First-principles data

| compound | system | functional | remark | result |
|---|---|---|---|---|
| CH3O(ads) on Ir(211) precovered with cyclopentadienyl (Cp) groups at 1.6 per nm² | A = 1.82 nm² | optB88-vdW//rev-vdW-DF2 | the same calculation in rev-vdW-DF2 missed its lab check on clean surfaces | formation energy (against CH4(g), H2O(g) and H2(g)) 0.30 eV |
| SiH2SiH2 adsorbed on Ni-terminated δ-Ni2Si(100) (axes b < a < c) precovered with 2.9 PF3 per nm² | A = 1.05 nm² | RPBE//rev-vdW-DF2 | the same calculation in rev-vdW-DF2 missed its lab check on clean surfaces; the layer rearranges into a higher form than its reference, and a lower one may exist | formation energy (against SiH4(g) and H2(g)) -1.16 eV; change in adsorption energy from the clean surface (positive if weaker) 0.52 eV |
| Cp adsorbed on Al-terminated D023-ZrAl3(110) | - | optB88-vdW//rev-vdW-DF2 | the same calculation in rev-vdW-DF2 missed its lab check | formation energy (against CH4(g) and H2(g)) 4.82 eV |
| Mo(NH3)I2/β-Mo2N(001) (mixed Mo/N termination) | - | RPBE//rev-vdW-DF2 | the same calculation in rev-vdW-DF2 missed its lab check; some starts fell apart, so it may be short-lived | formation energy (against Mo(s), HI(g), NH3(g) and H2(g)) -2.64 eV |
| NH2NH adsorbed on Ru(10-15) precovered with 1.2 dmbd per nm² | 1.69 nm² cell, dmbd: 2,3-dimethylbutadiene | optB88-vdW//rev-vdW-DF2 | the same calculation in rev-vdW-DF2 missed its lab check on clean surfaces | formation energy (against NH3(g) and H2(g)) 0.17 eV |
| interface-near V_Si beneath pseudomorphically strained Ge on Si(001) | 2.1 Å into the Si from interface 1, at a site bonded to 4 Si, Fermi level at the VBM of Ge, against Si | HISS | one site in one model; a nearby site is lower; a lower state of another sort isn't counted; not checked against measurements | formation energy (charge 0) 4.71 eV |
| PF adsorbed on Co/Si-terminated CoSi2(110) | - | optB88-vdW//rev-vdW-DF2 | the same calculation in rev-vdW-DF2 missed its lab check | formation energy (against HF(g), PH3(g) and H2(g)) -1.01 eV |
| V_Si near the interface of HfO2-capped SiO2 on Si(001) | SiO2 on the upper Si(001) face, interface 1, 1.7 Å into the Si, site with 4 Si bonds, EF = E_VBM(Si), μ from Si | HISS | one site in one model; includes a wider rearrangement of the stack; not converged with the cell's size; not checked against measurements | formation energy (charge -2) 6.32 eV |
| Al(Me-amd)(CH3) on the Al/Ru-terminated RuAl(110) surface | Me-amd: N,N'-dimethylacetamidinate | r2SCAN+rVV10//rev-vdW-DF2 | the same calculation in rev-vdW-DF2 missed its lab check; the slab's lower magnetic state isn't used | formation energy (against Al(s), CH4(g), NH3(g) and H2(g)) 2.37 eV |
| gallium vacancy near the interface of HfO2 with the (0001) surface of GaN | 0.9 Å into the GaN from interface 1, the Ga face, (0001), of GaN against HfO2, at a site bonded to 3 N + 1 O, Fermi level at the VBM of GaN, against α-Ga | HSE06 | one site in one model; includes a wider rearrangement of the stack; a hybrid's energy for a metal is a doubtful reference; not checked against measurements | formation energy (charge 0) 6.96 eV |
| oxygen interstitial (O_i) in the vicinity of the SiO2–4H-SiC(11-20) interface | 1.7 Å into the 4H-SiC from interface 2, bonded to 3 Si at charge +2, bonded to 1 C + 1 Si at charge -2, Fermi level at the VBM of 4H-SiC, against O2 molecules | HSE06 | one site in one model; includes a wider rearrangement of the stack; the defect moves or rebonds away from this site; not converged with the cell's size; not checked against measurements | formation energy (charge +2) -3.11 eV |
| H interstitial near the Al2O3/In0.5Ga0.5As(110) interface | 0.1 Å into the amorphous Al2O3 from interface 2, the lower (110) face of In0.5Ga0.5As against Al2O3, bonded to 1 As at charge +1, bonded to 1 As at charge -1, Fermi level at the VBM of In0.5Ga0.5As, against H2 molecules | HSE06 | one site in one model; not converged with the cell's size; not checked against measurements | formation energy (charge -1) 0.32 eV |
| an interstitial O2 molecule in amorphous In-Ga-Zn oxide (In:Ga:Zn = 2:1:3) | at a site beside a void where it rests at charge 0 as a triplet O2 molecule, with O bonded to no metal, and O bonded to Zn at 2.39 Å, Fermi level at the conduction band minimum, against O2 gas | HSE06 (relaxed in HSE06) | a learned potential made the glass; not checked against measurements, and a related check on crystals missed; without dispersion; one site in one model; includes a lasting rearrangement of the glass | formation energy (charge 0) 1.57 eV |
| interstitial F near the interface of amorphous HfO2 on amorphous InGaZn4O7 | 1.9 Å into the amorphous InGaZn4O7 from interface 1, bonded to 2 Zn at charge -1, Fermi level at the VBM of amorphous InGaZn4O7, against F2 molecules | HISS | one site in one model; includes a wider rearrangement of the stack; the defect moves or rebonds away from this site; not checked against measurements | formation energy (charge -1) 0.23 eV |
| adsorbed SiClI on Sc–Si-terminated ScSi(010) (lattice constants ordered c < a < b) | - | r2SCAN+rVV10//rev-vdW-DF2 | the same calculation in rev-vdW-DF2 missed its lab check | formation energy (against HCl(g), SiH4(g), HI(g) and H2(g)) -3.27 eV |
| SiH2CH3 adsorbed on the Si-terminated Mo3Si(110) surface precovered with 17.7 Si atoms/nm² | A = 1.35 nm² | rev-vdW-DF2 | this method missed its lab check on clean surfaces; the search may have missed a lower arrangement of the layer | formation energy (against CH4(g), SiH4(g) and H2(g)) -0.38 eV; change in adsorption energy from the clean surface (positive if weaker) 0.69 eV |
| interstitial oxygen near the interface between amorphous HfO2 and the underlying amorphous InGaZnO4 | 1.1 Å into the amorphous HfO2 from interface 2, bonded to 1 Hf + 1 O + 1 Zn at charge +2, bonded to 3 Hf at charge -2, Fermi level at the VBM of amorphous InGaZnO4, against O2 molecules | HSE06 | one site in one model; not checked against measurements | formation energy (charge 0) 1.01 eV; formation energy (charge -1) 3.93 eV; formation energy (charge -2) 5.79 eV |
| HCO(ads) on Rh(111) precovered with cyclopentadienyl (Cp) groups at 1.9 per nm² | A = 1.57 nm² | RPBE//rev-vdW-DF2 | the same calculation in rev-vdW-DF2 missed its lab check on clean surfaces | formation energy (against CH4(g), H2O(g) and H2(g)) 2.00 eV |
| Cl on O's site in amorphous Ga-Zn oxide (Ga:Zn = 5:1) | at an O site originally bonded to Ga at 1.86 Å, Ga at 1.86 Å, Ga at 1.95 Å, Fermi level at the conduction band minimum, against ½Cl2 and ½O2 | DD-PBE0 | a learned potential made the glass; not checked against measurements; one site in one model; the ion has left its site, so it's more like an interstitial near a neutral vacancy | formation energy (charge -1) 1.56 eV |
| interstitial oxygen near the interface between amorphous Al2O3 and the underlying amorphous In3GaZn2O8 | 2.9 Å into the amorphous Al2O3 from interface 2, bonded to 2 Al + 1 In at charge +2, bonded to 2 Al + 1 Zn at charge -2, Fermi level at the VBM of amorphous In3GaZn2O8, against O2 molecules | HISS | one site in one model; the defect moves or rebonds away from this site; not checked against measurements | formation energy (charge +1) -0.31 eV; formation energy (charge 0) 1.08 eV |
| adsorbed CH3C(O)CHCHCHCH on Pt(111) | - | rev-vdW-DF2 | this method missed its lab check | formation energy (against CH4(g), H2O(g) and H2(g)) 5.32 eV |
| SiH2CH3 adsorbate on the NiSi(111) slab with mixed Ni–Si termination and a pre-existing adlayer of 1.7 CH2CHCH2 units per nm² | A = 1.16 nm² | rev-vdW-DF2 | this method missed its lab check on clean surfaces | formation energy (against CH4(g), SiH4(g) and H2(g)) -0.70 eV; change in adsorption energy from the clean surface (positive if weaker) 0.03 eV |
| Al(acac)I adsorbed on Al-terminated Ni2Al3(10-11) | acac: acetylacetonate | optB88-vdW//rev-vdW-DF2 | the same calculation in rev-vdW-DF2 missed its lab check | formation energy (against Al(s), CH4(g), H2O(g), HI(g) and H2(g)) -0.45 eV |
| an O vacancy holding one H in amorphous In-Ga-Mg oxide (In:Ga:Mg = 1:1:1) | mean over sites, Fermi level at the conduction band minimum, against ½O2 and ½H2 | r²SCAN | a learned potential made the glass; not checked against measurements; some of its traps are shallow in r2SCAN, and may ionise in a larger cell | formation energy (charge -1) 4.58 eV |